{"formula": "Nb4Ir5Zn", "sg": "P4/mmm", "case": "(101) surface, 8.5 Å film", "xc": "DFT-HSE06", "electron work function [eV]": 4.13}
{"formula": "Sc3IrRh2Sn3", "sg": "P-62m", "case": "(10-10) surface, 12.8 Å thick film", "xc": "DFT-PBEsol", "electron work function [eV]": 4.10}
{"formula": "Ru2Rh2NiAl5", "sg": "P4mm", "case": "(110) surface, 8.4 Å film", "xc": "DFT-PBEsol", "electron work function [eV]": 4.83}
{"formula": "Mg3Sc4Al", "sg": "P4/mmm", "case": "(110) surface, 9.9 Å thick film", "xc": "vdW-DF2", "electron work function [eV]": 4.02}
{"formula": "Ba4SrZn5", "sg": "P4/mmm", "case": "(110) surface, 5.6 Å film", "xc": "DFT-HSE06", "electron work function [eV]": 2.43}
{"formula": "NiAuSn2", "sg": "Pmmn", "case": "(100) surface, 7.7 Å thick film", "xc": "DFT-r2SCAN", "electron work function [eV]": 4.46}
{"formula": "Cu3Sn", "sg": "Pm-3m", "case": "(311) surface, 10.3 Å film", "xc": "DFT-PBEsol", "electron work function [eV]": 4.50}
{"formula": "ordered Ca3Ga0.5Al0.5", "sg": "I4/mmm", "case": "(100) surface, 7.9 Å thick film", "xc": "DFT-HSE06", "electron work function [eV]": 3.02}